First-principles data

* monoclinic LiH2N (space group C2), zinc-for-lithium substitution (ZnLi) (4-fold site), 1 out of 8: MACE-MPA-0 (machine-learned potential) substitution energy 1.24 eV